## the reaction SiF4* → SiF3* + F* on Mo(110) precovered with 14.3 Si per nm², 1.12 nm² cell
r2SCAN+rVV10//rev-vdW-DF2 results
remark: the same calculation in rev-vdW-DF2 missed its lab check on clean surfaces' barriers; the clean surface's value is doubtful; it binds differently on the clean surface
difference in gas-referenced transition-state energy between the covered and clean surfaces (covered − clean): 0.97 eV

## the reaction SiH3Cl* → SiH2Cl* + H* on Si-terminated tetragonal MoSi2(112) precovered with 14.5 F per nm², 1.24 nm² cell
RPBE//rev-vdW-DF2 results
remark: the layer has a lower arrangement that the search missed; the surface itself rearranges; the layer rearranges into a higher form than its reference, and a lower one may exist; may include a further rebuilding of the surface; it binds differently on the clean surface
difference in gas-referenced transition-state energy between the covered and clean surfaces (covered − clean): 1.66 eV

## reaction IrF* → Ir* + F* on Ir(211) precovered with 7.3 CO per nm², lateral cell area: 1.09 nm²
RPBE//rev-vdW-DF2 results
remark: the layer has a lower arrangement that the search missed
difference in gas-referenced transition-state energy between the covered and clean surfaces (covered − clean): 0.85 eV

## reaction H2* + O* → OH* + H* on Ru(0001) precovered with 11.8 O per nm², lateral cell area: 1.02 nm²
rev-vdW-DF2 results
remark: this method missed its lab check on clean surfaces' barriers; it binds differently on the clean surface
difference in gas-referenced transition-state energy between the covered and clean surfaces (covered − clean): 1.39 eV

## reaction Cu(acac)2* → Cu(CH3C(O)CHC(CH2)O)(acac)* + H* on Al-terminated θ-CuAl2(001) precovered with 1.1 acac per nm², 1.83 nm² cell, acac: acetylacetonate
rev-vdW-DF2 results
remark: this method missed its lab check on clean surfaces' barriers; the clean surface's value is doubtful
difference in gas-referenced transition-state energy between the covered and clean surfaces (covered − clean): -0.42 eV

## reaction Ni(Me-amd)* → Ni* + Me-amd* on Al/Ni-terminated NiAl(110) precovered with 5.3 Al(CH3) per nm², 0.94 nm² cell, Me-amd: N,N'-dimethylacetamidinate
rev-vdW-DF2 results
remark: this method missed its lab check on clean surfaces' barriers; the saddle has no imaginary mode on a rigid slab
difference in gas-referenced transition-state energy between the covered and clean surfaces (covered − clean): 0.36 eV

## the reaction cyclo[CCCHCHCH]* → CHCHCCCH* on Co/Si-terminated CoSi(100) precovered with 16.2 Si per nm², 1.17 nm² cell
optB88-vdW//rev-vdW-DF2 results
remark: the same calculation in rev-vdW-DF2 missed its lab check on clean surfaces' barriers; the barrier may be far too high, as the path may not begin at the reactant's lowest pose; the surface itself rearranges; the layer rearranges into a lower form than its reference; the layer is metastable
difference in gas-referenced transition-state energy between the covered and clean surfaces (covered − clean): 0.06 eV

## the reaction Rh(CO)* → Rh* + CO* on Rh(111) precovered with 9.9 AlCl per nm², 1.01 nm² cell
RPBE//rev-vdW-DF2 results
difference in gas-referenced transition-state energy between the covered and clean surfaces (covered − clean): 1.25 eV

## reaction Ru(acac)2(CO)2* → Ru(CH3C(O)CC(CH3)O)(acac)(CO)2* + H* on Al-terminated RuAl(100) precovered with 1.9 acac per nm², 1.61 nm² cell, acac: acetylacetonate
r2SCAN+rVV10//rev-vdW-DF2 results
remark: the same calculation in rev-vdW-DF2 missed its lab check on clean surfaces' barriers; the barrier may be too high, as the path starts above the reactants' lowest state; the clean surface was searched harder than the layer
difference in gas-referenced transition-state energy between the covered and clean surfaces (covered − clean): 0.70 eV

## SiH3Cl* → SiH2Cl* + H* on Si-terminated CoSi2(111) with 16.1 Si/nm² preadsorbed, lateral cell area: 1.12 nm²
RPBE//rev-vdW-DF2 results
remark: DFT didn't follow the whole path; the clean surface's value is doubtful; it binds differently on the clean surface
difference in gas-referenced transition-state energy between the covered and clean surfaces (covered − clean): 0.31 eV

## TiSi2(111) surface reaction TiBr4* → TiBr3* + Br* (C54 structure, Si-terminated slab, 17.6 at./nm² of preadsorbed Ti), lateral cell area: 1.36 nm²
rev-vdW-DF2 results
remark: this method missed its lab check on clean surfaces' barriers; the clean surface's value is doubtful
difference in gas-referenced transition-state energy between the covered and clean surfaces (covered − clean): -5.09 eV